First-principles data

Within r2SCAN+rVV10, BaAgCmSe$_{3}$ (Cmcm, #63) is found to have an electron DOS effective mass of 0.80 m_0, an effective density of states in the conduction band at 300 K of 1.8e+19 cm⁻³, a ΔE to next CB (same spin) of 0.25 eV, a hole effective mass of 0.85 m_0, a DOS effective mass m*$_{DOS}$ (holes) of 0.94 m_0 and an effective density of states at the valence band edge at 300 K of 2.3e+19 cm⁻³.
BaEuAl$_{4}$O$_{8}$ (Imm2, #44) was studied in r2SCAN, where its electron DOS effective mass equals 0.35 m_0, its effective density of states in the conduction band at 300 K equals 5.1e+18 cm⁻³, its ΔE to next CB (same spin) equals 1.85 eV, its energy separation to the opposite-spin conduction band minimum equals 0.04 eV and its splitting between the top valence band and the next same-spin band equals 0.00 eV.
Cs2DyTmSe4 (P2/m) was studied in r2SCAN+rVV10, where its electron DOS effective mass equals 1.1 m_0, its effective density of states in the conduction band at 300 K equals 2.9e+19 cm⁻³, its E$_{CB2}$ − E$_{CB1}$ equals 0.00 eV, its hole effective mass equals 0.71 m_0, its DOS effective mass m*$_{DOS}$ (holes) equals 1.5 m_0 and its effective density of states at the valence band edge at 300 K equals 4.5e+19 cm⁻³.
Cs$_{2}$SrEuBi$_{2}$ (P$\bar{4}$m2, #115) was studied in r2SCAN+rVV10, where its electron DOS effective mass equals 0.25 m_0, its effective density of states in the conduction band at 300 K equals 3.1e+18 cm⁻³, its ΔE to next CB (same spin) equals 0.41 eV and its splitting between the top valence band and the next same-spin band equals 0.00 eV.
Within r2SCAN+rVV10, K$_{2}$TaBr$_{6}$ (P2$_{1}$/c, #14) is found to have an electron DOS effective mass of 2.7 m_0, an effective density of states in the conduction band at 300 K of 1.1e+20 cm⁻³, a ΔE to next CB (same spin) of 0.00 eV, an energy separation to the opposite-spin conduction band minimum of 0.42 eV, a hole effective mass of 3.3 m_0 and a DOS effective mass m*$_{DOS}$ (holes) of 2.6 m_0.
half-Heusler ZrPtPb was studied in r2SCAN, where its electron DOS effective mass equals 1.9 m_0, its effective density of states in the conduction band at 300 K equals 6.4e+19 cm⁻³, its E$_{CB2}$ − E$_{CB1}$ equals 0.64 eV, its hole effective mass equals 0.70 m_0, its DOS effective mass m*$_{DOS}$ (holes) equals 2.1 m_0 and its effective density of states at the valence band edge at 300 K equals 7.6e+19 cm⁻³.
Within r2SCAN, La$_{2}$Si$_{2}$O$_{7}$ (P2$_{1}$/c, #14) is found to have an electron DOS effective mass of 0.71 m_0, an effective density of states in the conduction band at 300 K of 1.5e+19 cm⁻³, an E$_{CB2}$ − E$_{CB1}$ of 0.26 eV, a hole effective mass of 3.6 m_0, a DOS effective mass m*$_{DOS}$ (holes) of 3.2 m_0 and an effective density of states at the valence band edge at 300 K of 1.5e+20 cm⁻³.
Within r2SCAN+rVV10, K$_{3}$CeAc$_{2}$Se$_{6}$ (C2/m, #12) is found to have an electron DOS effective mass of 14 m_0, an effective density of states in the conduction band at 300 K of 1.3e+21 cm⁻³, a ΔE to next CB (same spin) of 0.00 eV, an energy separation to the opposite-spin conduction band minimum of 0.18 eV, a DOS effective mass m*$_{DOS}$ (holes) of 19 m_0 and an effective density of states at the valence band edge at 300 K of 2.1e+21 cm⁻³.